Computed values

crystal  case  method  remark  switching barrier E_b [meV per 4-atom cell]
monolayer GeS in the SnS structure  under +1% biaxial strain, homogeneous polarization switching with fixed lattice constants  r²SCAN+rVV10  not checked against measurements  619.11
single-layer SnS sheet with the SnS-type lattice  at +4% strain along the zigzag axis with the other axis held, uniform polarization reversal at fixed lattice  r²SCAN  not checked against measurements  149.40
monolayer GeSe in the SnS structure  under -4% biaxial strain, homogeneous polarization switching with fixed lattice constants  LDA  not checked against measurements  1.73
monolayer SnTe in the SnS structure  at +4% strain along the armchair axis with the other axis held, uniform polarization reversal at fixed lattice  r²SCAN+rVV10  not checked against measurements  61.88
monolayer SnSe in the SnS structure  under -2% biaxial strain, homogeneous polarization switching with fixed lattice constants  r²SCAN+rVV10  not checked against measurements  38.70